Calculated properties

- zirconium oxide in P4<sub>2</sub>/nmc, tetragonal, H at an interstitial site, atoms exchanged with reservoirs of the pure elements: r²SCAN with HSE06 band edges (remark: not checked against measurements) ΔH<sub>f</sub> (E<sub>F</sub> = E<sub>VBM</sub> + E<sub>g</sub>/2) 0.48 eV, equilibrium charge state for a mid-gap Fermi level 1 e